FeSi-type OsSi (space group P213), (001) surface, 4.8 Å film / DFT-PBEsol / work function Φ: 5.11 eV
bcc indium(110), 5.4 Å film / DFT-PBE / work function Φ: 4.03 eV; vs expt.: In (I4/mmm): work function 4.09 eV (polycrystal, photoelectric effect)
NaMoSO(11-20) (space group No. 160), 4.6 Å film / AM05 / work function Φ: 2.56 eV
hafnium diselenide, Sb_Hf center in a sheet, 1 in 12 / DFT-PBEsol / work function Φ: 5.66 eV
SrLa, (11-20)-cut slab, about 12 Å thick / PBE+D4 / work function Φ: 2.55 eV
HfZrN(100) (space group No. 31), 6.6 Å film / DFT-r2SCAN / work function Φ: 3.16 eV
W2MoGeSi5(010) (space group No. 8), 4.6 Å film / DFT-r2SCAN / work function Φ: 4.54 eV
antimony selenide, As_Se center (site 2 of 3) in a sheet, 5.56% As / DFT-PBEsol / work function Φ: 5.05 eV
LaRu2P2(101) (space group No. 139), 3.8 Å film / DFT-PBE / work function Φ: 4.33 eV
Ta2SiS2 (space group R-3m), sheet, 2 layers / PBE+D3(BJ) / work function Φ: 5.04 eV
Ag2PdSn (space group Pmmn), (100) surface, 9.3 Å film / DFT (LDA) / work function Φ: 4.95 eV
Al4P2S3(11-20) (space group No. 187), 11.3 Å film / vdW-DF-cx / work function Φ: 4.76 eV
C11b Hf2Cu(100), 4.7 Å film / DFT-PBE / work function Φ: 3.60 eV
Hf2ZrNb2S10, freestanding sheet / RPBE / work function Φ: 5.58 eV
tantalum(111) (space group No. 229), 13.3 Å film / DFT-PBEsol / work function Φ: 3.86 eV; vs expt.: work function 4 eV (bcc, single crystal, (111) face, thermionic emission)
HfTiC2 (space group P4/mmm), (110) surface, 6.7 Å film / DFT-PBE / work function Φ: 4.08 eV